BaInGa (space group P4/nmm) by r²SCAN -> real permittivity ε′ at 633 nm -3.1, imaginary part of the dielectric function at 633 nm 33
ReInBa2O6 (space group Fm-3m, #225) by r²SCAN -> real permittivity ε′ at 633 nm 4.3, imaginary part of the dielectric function at 633 nm 0.04
MgTi3Ni4 (space group R-3m) by r²SCAN -> real permittivity ε′ at 633 nm 6.9, imaginary part of the dielectric function at 633 nm 13
MoZrSi (space group I4/mmm, #139) by r²SCAN -> real permittivity ε′ at 633 nm -1.8, imaginary part of the dielectric function at 633 nm 26
Ir6Zn5Ge (space group Cmmm) by r²SCAN -> real permittivity ε′ at 633 nm 2.3, imaginary part of the dielectric function at 633 nm 11
Mn3Sr4Ge3O15 (space group P6_3/m, #176) by r2SCAN+U -> real permittivity ε′ at 633 nm 3.7, imaginary part of the dielectric function at 633 nm 0.80
Sn4IrNi2 (space group R-3m, #166) by r²SCAN -> real permittivity ε′ at 633 nm 3.6, imaginary part of the dielectric function at 633 nm 18
InCu4Y (space group F-43m, #216) by r²SCAN -> real permittivity ε′ at 633 nm -19, imaginary part of the dielectric function at 633 nm 40
ScHf4N5 (space group I4/m) by r²SCAN -> real permittivity ε′ at 633 nm -13, imaginary part of the dielectric function at 633 nm 1.4
AuRhTa6 (space group Pm-3, #200) by r²SCAN -> real permittivity ε′ at 633 nm -1.1, imaginary part of the dielectric function at 633 nm 35
ZnMn2Cr (space group P4/mmm, #123) by r²SCAN -> real permittivity ε′ at 633 nm -0.13, imaginary part of the dielectric function at 633 nm 14
Al5GaNi6 (space group Cmmm, #65) by r²SCAN -> real permittivity ε′ at 633 nm 1.3, imaginary part of the dielectric function at 633 nm 6.2
Mg2NiCuGa4 (space group Amm2) by r²SCAN -> real permittivity ε′ at 633 nm -2.1, imaginary part of the dielectric function at 633 nm 25
SrCu5As3 (space group Cmcm) by r²SCAN -> real permittivity ε′ at 633 nm 6.2, imaginary part of the dielectric function at 633 nm 10
In4Ag2PtBa (space group R-3m, #166) by r²SCAN -> real permittivity ε′ at 633 nm -6.9, imaginary part of the dielectric function at 633 nm 22
Ba5Au4In (space group P4/mmm) by r²SCAN -> real permittivity ε′ at 633 nm -3.4, imaginary part of the dielectric function at 633 nm 7.6
In2MgBa3 (space group P4/mmm, #123) by r²SCAN -> real permittivity ε′ at 633 nm -8.1, imaginary part of the dielectric function at 633 nm 12
Pt5GeSb (space group P4/mmm, #123) by r²SCAN -> real permittivity ε′ at 633 nm 6.0, imaginary part of the dielectric function at 633 nm 35
TaCoPd (space group Cmcm) by r²SCAN -> real permittivity ε′ at 633 nm 9.7, imaginary part of the dielectric function at 633 nm 28
AgAu2Ge (space group P4/mmm, #123) by r²SCAN -> real permittivity ε′ at 633 nm -8.6, imaginary part of the dielectric function at 633 nm 20
Mo5NbTa4 (space group P4/mmm, #123) by r²SCAN -> real permittivity ε′ at 633 nm -3.1, imaginary part of the dielectric function at 633 nm 17
SrCu3Sn2 (space group C2/m) by r²SCAN -> real permittivity ε′ at 633 nm -0.15, imaginary part of the dielectric function at 633 nm 14
GaZnLi2 (space group F-43m, #216) by r²SCAN -> real permittivity ε′ at 633 nm -6.6, imaginary part of the dielectric function at 633 nm 1.7
Sn2AuFe (space group P-3m1, #164) by r²SCAN -> real permittivity ε′ at 633 nm -8.9, imaginary part of the dielectric function at 633 nm 27